Computed values

We ran RPBE ΔSCF on r2SCAN+rVV10 geometries on a surface Ir atom (bonded to 9 Ir, and to N of the adsorbate; 0.2 Å above the adsorbate-free surface's top heavy atom) beside reacted N2O (split into N2 (on Ir) and O (on Ir)) on clean Ir(111) surface (coverage 0.98 per nm²) (remark: other products may be lower) and found that its Ir 4f7/2 binding energy (referenced to the Fermi level, calibrated to one measured line) is 60.88 eV and its Ir 4f7/2 CLS relative to the substrate component is 0.07 eV.